{"compound": "Ag23SnTcSb7O32", "space_group": "#5", "method": "r2SCAN meta-GGA", "atomic volume [A^3/atom]": 14}
{"compound": "Ta3C2", "space_group": "P63mc", "method": "r2SCAN meta-GGA", "atomic volume [A^3/atom]": 13}
{"compound": "ThTe4", "space_group": "#124", "system": "(110) slab", "method": "r²SCAN+rVV10", "surface energy [J/m^2]": 0.2}
{"compound": "Li3GaGeSe5", "space_group": "#33", "method": "r2SCAN meta-GGA", "ρ_calc [g/cm³]": 3.91, "decomposition energy ΔE_d (compound minus competing phases) [meV per atom]": 0, "cohesive energy [eV/atom]": 3.37}
{"compound": "Ta49Ni11Si12", "space_group": "#89", "system": "neutral vacant Ta site (Va(Ta)), Ta-rich", "method": "r2SCAN meta-GGA", "E_f [eV]": 0.3}
{"compound": "YAgSe", "space_group": "Pnma", "method": "r²SCAN+rVV10", "bulk modulus K [GPa]": 65}
{"compound": "Sc11Tl2B20", "space_group": "#187", "method": "phonons alone in PBEsol, at 300 K", "300 K mean free path of conduction electrons [nm]": 9.3}
{"compound": "FeNiSi", "space_group": "#62", "system": "no spin", "method": "r2SCAN meta-GGA", "ΔH_f [eV/atom]": -0.2}
{"compound": "SiTeSe", "space_group": "I212121", "method": "r²SCAN+rVV10", "ΔH_f [eV/atom]": -0.3}
{"compound": "Sc2Hf3Sb3", "space_group": "#63", "method": "r2SCAN meta-GGA", "remark": "the magnetic order is undecided", "maximum local magnetic moment [Bohr magnetons]": 0.33, "magnetic polarization J [T]": 0.00, "spin polarization ratio at the Fermi energy (absolute value) [%]": 0.00, "ferromagnetic stabilization energy relative to the lowest competing magnetic order [meV per magnetic atom]": -1.2}
{"compound": "MoAs2Te2", "space_group": "#156", "method": "r2SCAN meta-GGA", "electronic contribution to the dielectric constant from r2SCAN": 13.68}
{"compound": "(COS)(CO2)7", "space_group": "#1", "method": "r²SCAN+rVV10", "atomic volume [A^3/atom]": 15}
{"compound": "TiSb2", "space_group": "C2/m", "method": "r²SCAN+rVV10", "remark": "the magnetic order is undecided", "net spin moment [μB per atom]": 0.0}
{"compound": "Ag3NbSe4", "space_group": "#215", "method": "r²SCAN+rVV10", "net spin moment [μB per atom]": 0.0}
{"compound": "UCoGa5", "space_group": "#123", "system": "H interstitial (H(i))", "method": "r2SCAN meta-GGA", "binding energy of a single interstitial H atom [eV]": -0.37, "ΔV on adding one H atom [Å3]": 2.7, "H-induced change in net cell magnetic moment (one atom added) [Bohr magnetons]": 0.00}
{"compound": "K4SnSe4", "space_group": "P-421c", "method": "HSE06 hybrid DFT", "calculated E_g (direct) [eV]": 2.85, "calculated E_gap with SO coupling [eV]": 2.78}
{"compound": "Sr2GeO4", "space_group": "#62", "method": "r2SCAN meta-GGA", "ρ_calc [g/cm³]": 4.96, "decomposition energy ΔE_d (compound minus competing phases) [meV per atom]": 23, "cohesive energy [eV/atom]": 5.41}
{"compound": "AcInO3", "space_group": "#62", "method": "r2SCAN meta-GGA", "net spin moment [μB per atom]": 0.0}
{"compound": "PbSnTe2", "space_group": "#166", "method": "r²SCAN+rVV10", "ρ_calc [g/cm³]": 7.32, "decomposition energy ΔE_d (compound minus competing phases) [meV per atom]": 5, "cohesive energy [eV/atom]": 3.28}
{"compound": "Ag2BiO4", "space_group": "#10", "method": "r2SCAN meta-GGA", "ΔH_f [eV/atom]": -0.5}
{"compound": "PdSbAs", "space_group": "#198", "method": "r2SCAN meta-GGA", "ΔH_f [eV/atom]": -0.3}
{"compound": "MgMoO4", "space_group": "#2", "method": "r2SCAN meta-GGA", "modulus of rigidity [GPa]": 39, "modulus of elasticity [GPa]": 95}
{"compound": "LaCu3Al4O12", "space_group": "#204", "method": "r2SCAN meta-GGA", "ρ_calc [g/cm³]": 5.65, "decomposition energy ΔE_d (compound minus competing phases) [meV per atom]": 12, "cohesive energy [eV/atom]": 5.57}
{"compound": "Sb2AsSe2", "space_group": "#12", "method": "r²SCAN+D4", "ΔH_f [eV/atom]": -0.2}